{"compound": "D022 NbAl3", "space_group": "I4/mmm", "system": "+3.6% uniaxial strain along [001]", "method": "DFT (PBEsol)", "density of electronic states g(E) within roughly 0.2 eV on either side of the Fermi level [states/eV per atom]": 0.146, "strain energy per atom [meV atom⁻¹]": 15.99, "uniaxial stress (+ tensile, − compressive) [GPa]": 9.078}